Simulation summary

r2SCAN+rVV10 run on tetragonal Rb₂AgAuBr₆ (space group I4/mmm, no. 139) finished: energy separation ΔE to the next valence band = 0.86 eV
r2SCAN+rVV10 run on C24H26N2O2Si2 (space group P-1) finished: energy separation ΔE to the next valence band = 0.59 eV
r2SCAN meta-GGA run on orthorhombic Er₂HfS₅ (space group Pnma, no. 62) finished: energy separation ΔE to the next valence band = 0.09 eV
r2SCAN+rVV10 run on monoclinic CsBa₂YBr₈ (space group P2/m, no. 10) finished: energy separation ΔE to the next valence band = 0.16 eV
r2SCAN+rVV10 run on trigonal BaSr₂Po₃ (space group P3̄m1, no. 164) finished: energy separation ΔE to the next valence band = 0.00 eV
r2SCAN meta-GGA run on rhombohedral Bi₃Mg₂Nb₃O₁₄ (space group R3̄m, no. 166) finished: energy separation ΔE to the next valence band = 0.00 eV
r2SCAN meta-GGA run on monoclinic ScSnF₇ (space group P2₁, no. 4) finished: energy separation ΔE to the next valence band = 0.05 eV
r2SCAN meta-GGA run on monoclinic calcium selenite (space group P2₁, no. 4) finished: energy separation ΔE to the next valence band = 0.19 eV
r2SCAN meta-GGA run on monoclinic K₂NdAcO₄ (space group P2/m, no. 10) finished: energy separation ΔE to the next valence band = 0.10 eV
r2SCAN+rVV10 run on tetragonal Cs₂TlAg₃Cl₆ (space group P4/mmm, no. 123) finished: energy separation ΔE to the next valence band = 0.01 eV
r2SCAN+rVV10 run on hexagonal LaBr₂F (space group P6₃/mmc, no. 194) finished: energy separation ΔE to the next valence band = 0.20 eV
r2SCAN+rVV10 run on orthorhombic PrAcS₃ (space group Pnma, no. 62) finished: energy separation ΔE to the next valence band = 0.00 eV
r2SCAN+rVV10 run on CsCdAuS2 (space group Cmme) finished: energy separation ΔE to the next valence band = 0.15 eV
r2SCAN+rVV10 run on NH4HCO2 (space group Pc) finished: energy separation ΔE to the next valence band = 0.07 eV
r2SCAN meta-GGA run on Rb2CdCr2O8·2H2O (space group P-1) finished: energy separation ΔE to the next valence band = 0.03 eV
r2SCAN+rVV10 run on C7H10S2 (space group Fdd2) finished: energy separation ΔE to the next valence band = 0.00 eV
r2SCAN meta-GGA run on monoclinic Cu₂Al₂TeS₃ (space group C2, no. 5) finished: energy separation ΔE to the next valence band = 0.08 eV
r2SCAN+rVV10 run on Ca2InCl5 (space group Cmcm) finished: energy separation ΔE to the next valence band = 0.00 eV
r2SCAN meta-GGA run on KAgHfS3 (space group P21/m) finished: energy separation ΔE to the next valence band = 0.37 eV
r2SCAN meta-GGA run on monoclinic potassium erbium tungstate finished: energy separation ΔE to the next valence band = 0.01 eV
r2SCAN+rVV10 run on SrZn2Cl6 (space group C2/c) finished: energy separation ΔE to the next valence band = 0.01 eV
r2SCAN+rVV10 run on monoclinic BaAg₂Se₂ (space group C2/c, no. 15) finished: energy separation ΔE to the next valence band = 0.33 eV
r2SCAN+rVV10 run on rhombohedral bismuth telluride (space group R3̄m, no. 166) finished: energy separation ΔE to the next valence band = 0.40 eV
r2SCAN meta-GGA run on monoclinic Cs₅IO₆ (space group C2/m, no. 12) finished: energy separation ΔE to the next valence band = 0.01 eV